Simulation summary

CsRb2CrO4 [I-42m] / r2SCAN+U / mean electron mass: 2.90 electron masses
PbNbF6 [C2/m, no. 12] / r²SCAN / mean electron mass: 8.30 electron masses
CH3N4NaO2 [P2_1/c, no. 14] / r2SCAN+rVV10 / mean electron mass: 7.80 electron masses
YHPo [P-6m2] / r²SCAN / mean electron mass: 0.53 electron masses
AgMoO3F [P21/m] / r²SCAN / mean electron mass: 1.90 electron masses
InCrI6 [C2, no. 5] / r2SCAN+U+rVV10 / mean electron mass: 5.50 electron masses
C24H30N4O6P2 [P-1] / r2SCAN+rVV10 / mean electron mass: 5.40 electron masses
C13H17NO2Se [P-1] / r2SCAN+rVV10 / mean electron mass: 5.60 electron masses
Pb4IF7 [Cmcm, no. 63] / r²SCAN / mean electron mass: 0.64 electron masses
Tl2HgSiTe4 [I-42m] / r2SCAN+rVV10 / mean electron mass: 0.20 electron masses
K2SrMgBr6 [P21/c] / r2SCAN+rVV10 / mean electron mass: 0.35 electron masses
BaSr3O4 [Pm-3m] / r²SCAN / mean electron mass: 0.52 electron masses
CaSiCl [R-3m, no. 166] / r2SCAN+rVV10 / mean electron mass: 0.30 electron masses
zircon-type YAsO4 / r²SCAN / mean electron mass: 0.50 electron masses
inverse spinel MgGa2O4 [Imma, no. 74] / r²SCAN / mean electron mass: 0.29 electron masses
LiMnF5 [Pmmn] / r2SCAN+U / mean electron mass: 1.10 electron masses